At the r2SCAN+D3(BJ)-ATM level, TaAu₅(1 1 0) surface (No. 12) (t_film = 11.1 Å) shows a work function of 4.97 eV. At the DFT-r2SCAN level, PtAuAg₂(1 1 0) surface (No. 25) (t_film = 4.6 Å) shows a work function of 5.15 eV. At the N12 level, Zr₅FePt₂(1 0 0) surface (No. 55) (t_film = 3.6 Å) shows a work function of 2.78 eV. At the rVV10 level, the (001) surface of IrNi2 (I4/mmm) (10.3 Å film) shows a work function of 5.13 eV. At the r2SCAN+D3(BJ)-ATM level, Y₃Sb₂Te(10-10) surface (No. 164) (t_film = 11.2 Å) shows a work function of 3.88 eV. According to DFT-r2SCAN, WIrCo₂(0 1 0) surface (No. 63) (t_film = 8.9 Å) has a work function of 4.97 eV. At the DFT-r2SCAN level, Pt₃Ni(1 0 0) surface (No. 139) (t_film = 5.7 Å) (remark: doubtful) shows a work function of 5.47 eV. At the BEEF-vdW level, Ti₄AuAsN₂(11-20) surface (No. 187) (t_film = 7.7 Å) shows a work function of 3.94 eV. According to DFT-PBEsol, ZrTi₆Ge₄(0001) surface (No. 166) (t_film = 14.0 Å) has a work function of 4.73 eV. At the DFT (LDA) level, beta-cobalt(1 1 1) surface (t_film = 6.0 Å) shows a work function of 5.44 eV. Experimentally, Co (fcc, Fm-3m) has a work function of 5 eV. At the r2SCAN+rVV10 level, CrPd₄(0 0 1) surface (No. 87) (t_film = 5.8 Å) (remark: not the ground state) shows a work function of 4.85 eV. According to DFT-r2SCAN, Pt₈Sn(0 0 1) surface (No. 139) (t_film = 7.9 Å) has a work function of 5.41 eV. At the DFT-r2SCAN level, the (010) surface of Sc2IrCoGa4 (Amm2) (6.1 Å film) shows a work function of 4.32 eV. At the HSE03 level, a (0 1 0)-oriented surface of sodium ozonide (NaO₃) (No. 44) (t_film = 10.8 Å) shows a work function of 5.73 eV. According to DFT-PBEsol, Ta substituting for Hf in a sheet of HfZr2S6 (1 in 4) (remark: doubtful) has a work function of 5.31 eV. At the DFT-PBEsol level, TiPdZnAl(1 1 0) surface (No. 216) (t_film = 8.7 Å) (remark: doubtful) shows a work function of 4.61 eV.